Formula, Symmetry, System, Functional, Remark, Formation energy [eV]
KMo₂AgC₂, P-6m2, "neutral Mo vacancy, 24-atom host supercell, chemical potentials taken from the elemental phases", r2SCAN+rVV10, doubtful: it includes the strain energy of another functional's geometry, 2.35